First-principles data

r²SCAN+D3(BJ) predicts that SeTeTi (space group P6_3mc, No. 186) (same cell size and shape as ZrSeTe) (remark: without LO-TO splitting) has a highest-frequency Γ mode without LO–TO splitting of 261 cm⁻¹.

r2SCAN predicts that Mg6O8Ti (space group Fm-3m, No. 225) (under uniaxial strain of -1.5% in the [001] direction) (remark: without LO-TO splitting) has a highest-frequency Γ mode without LO–TO splitting of 674 cm⁻¹.